Calculated properties

Crystal  Symmetry  Theory  Remark  Result
WN  P63mc, hexagonal  GGA-PBEsol  -  density of states N(E) averaged over approximately EF ± 0.4 eV 0.394 states/eV per atom
WC-type MoP  -  rMS-RPBEl  -  density of states N(E) averaged over approximately EF ± 0.4 eV 0.395 states/eV per atom
HfTa2V3C6  P4/mmm, tetragonal  GGA-PBEsol  -  density of states N(E) averaged over approximately EF ± 0.4 eV 0.486 states/eV per atom; arithmetic mean of the Voigt and Reuss shear moduli 215.6 GPa; Young's modulus (Voigt–Reuss–Hill average) 524.0 GPa; elastic stiffness constant C11 586.2 GPa; elastic stiffness constant C12 216.1 GPa; elastic stiffness constant C13 117.0 GPa
Pd2Ag2Ga  Fmmm, orthorhombic  r2SCAN-L  -  density of states N(E) averaged over approximately EF ± 0.4 eV 0.284 states/eV per atom
LuPd2Ag  C2/m, monoclinic  r²SCAN  -  density of states N(E) averaged over approximately EF ± 0.4 eV 0.372 states/eV per atom
AgSnSb  Ima2, orthorhombic  GGA-PBEsol  doubtful: the k-mesh, or the interpolation on it, may be too coarse  density of states N(E) averaged over approximately EF ± 0.4 eV 0.432 states/eV per atom; Γ-point frequency of the computational cell's topmost phonon branch 156.4 cm⁻¹
CuV2O4  Fd-3m, cubic  r²SCAN  not the ground state  density of states N(E) averaged over approximately EF ± 0.4 eV 0.604 states/eV per atom; spin polarization ratio near the Fermi energy 98.96 %; highest spin moment of any atom 1.400 μB
BaZn2AlSi  Fmm2, orthorhombic  r²SCAN  -  density of states N(E) averaged over approximately EF ± 0.4 eV 0.313 states/eV per atom; Γ-point frequency of the computational cell's topmost phonon branch 315.5 cm⁻¹